DFT results

crystal  symmetry  system  functional  remark  result
(010)-oriented orthorhombic Ag2GaSnSr surface  Imm2  6.7 Å film  r2SCAN+SOC  doubtful  density of states within about 0.2 eV of the Fermi level 0.411 states/eV per atom
FePt2  -  (10-10)-oriented film, about 15 Å thick, with Mn for the outermost Fe  r2SCAN  -  density of states within about 0.2 eV of the Fermi level 0.542 states/eV per atom; spin polarisation near the Fermi level -24.91 %; largest spin moment on one atom 4.211 μB
CaY2Au3  P4/mmm  -  r2SCAN  -  density of states within about 0.2 eV of the Fermi level 0.640 states/eV per atom
(110)-oriented tetragonal Ag4Zr surface  I4/m  4.6 Å film  r2SCAN  -  density of states within about 0.2 eV of the Fermi level 0.641 states/eV per atom